Pd3Si2 in P-3m1 by PBEsol → lowest optical phonon at the zone centre (negative if imaginary) 98.62 cm⁻¹
Ir2CdAl in P4/mmm by BLYP → lowest optical phonon at the zone centre (negative if imaginary) 73.29 cm⁻¹
TiWAlC in P-3m1 by PET-MAD-S 1.6 (machine-learned potential) → lowest optical phonon at the zone centre (negative if imaginary) 84.73 cm⁻¹
Ba2Ag2SeTeCl2 in P4mm by HISS+SOC → lowest optical phonon at the zone centre (negative if imaginary) 31.75 cm⁻¹